Calculated properties

Task: estimate the r2SCAN+rVV10 result for the reaction O-GaMe2* + OH → O-GaMe(CH2)* + H2O (hydrogen abstraction by a radical; following O-H* + GaMe3 → O-GaMe2* + CH4; the grafted Ga is bonded to one O and one OH of the surface) on α-cristobalite SiO2(101) surface with 4.9 single silanol groups/nm² (1.63 nm² surface cell) (remark: the saddle may be that of another motion).
Answer: zero-point energy correction to the activation barrier from the adsorbed state -0.05 eV and change in zero-point energy from the separated reactants to the transition state 0.04 eV